Calculated properties

Formula	Space group	Case	Functional	Average Si–Si bond length over 3 bonds to the defect Si [angstrom]
4H-SiC	No. 186	complex of silicon on the carbon site and silicon-site titanium (Si_C–Ti_Si), 4H polytype, -1 charge state, Cs symmetry close to C_3v	RPBE at r²SCAN's lattice	2.179